DFT results

AlCo$_{2}$Ir, (110) slab, t ≈ 7 Å, outermost Al atoms replaced with Ag; SOGGA; magnetic moment 0.35 μB/atom
MnTl$_{2}$Br$_{4}$Cl$_{2}$ (I4/mmm); DFT (r2SCAN); magnetic moment 0.33 μB/atom
NiPd$_{5}$(110) slab (P4/mmm), 7.7 Å thick layer; hybrid DFT (HSE06); magnetic moment 0.50 μB/atom
VK$_{2}$Br$_{6}$(001) slab (C2/m), 11.8 Å thick layer; DFT (PBEsol); magnetic moment 0.11 μB/atom
CuAl2-type Fe$_{2}$B; MS2; magnetic moment 1.39 μB/atom [observed: saturation moment per atom 1.27 μB (CuAl2 type)]
Rh$_{6}$Mn$_{2}$B(111) slab (Fm$\bar{3}$m), 13.4 Å thick layer; r²SCAN+rVV10; magnetic moment 1.06 μB/atom
Ir$_{6}$MnTi$_{5}$(001) slab (P2/m), 19.8 Å thick layer; DFT (PBEsol) (remark: not the ground state); magnetic moment 0.28 μB/atom
Fe$_{2}$LaSi(11$\bar{2}$0) slab (R$\bar{3}$m), 6.1 Å thick layer; r²SCAN+rVV10; magnetic moment 1.16 μB/atom
VFe2Pd6 (Fmmm), (010) surface, 11.2 Å film; DFT (PBEsol) (remark: doubtful); magnetic moment 0.64 μB/atom
full-Heusler Fe$_{2}$MnGe(110) slab, 4.0 Å thick layer; hybrid DFT (HSE06); magnetic moment 2.49 μB/atom
Cu$_{2}$PrP$_{2}$ (P4/nmm); DFT (PBEsol); magnetic moment 0.43 μB/atom
SrCoSeO6 (P312); hybrid DFT (HSE06); magnetic moment 0.11 μB/atom
Fe4Ni, (10-11) film, about 8 Å thick ({733} on the underlying cubic axes), with Mn for the outermost Fe; DFT (PBEsol); magnetic moment 2.23 μB/atom
CoNi3 (Imm2), (100) surface, 6.1 Å film; DFT-LDA; magnetic moment 0.97 μB/atom
RuKO$_{4}$(001) slab (I4$_{1}$/a), 12.6 Å thick layer; DFT (PBEsol); magnetic moment 0.17 μB/atom
FePdOTe(100) slab (P4/nmm), 5.8 Å thick layer; DFT (r2SCAN); magnetic moment 0.88 μB/atom